diamond cubic Si in Fd-3m, B on Si's site next to interstitial Mn, charge +1, spin 5/2, about C3v symmetry, nucleus: Si with 1 B at 2.18 Å, 3 Si at 2.37 to 2.48 Å and 1 Mn at 2.60 Å, 2.6 Å from the atom with the most spin, mean of 3 alike by HSE06 → integrated spin magnetization in the atom's Voronoi volume 0.043 electrons, atomic s spin population ρ_s (PAW sphere) 0.001 electrons, p-orbital spin population in the atom's PAW sphere 0.012 electrons, N_d↑ − N_d↓ in the atom's PAW sphere 0.002 electrons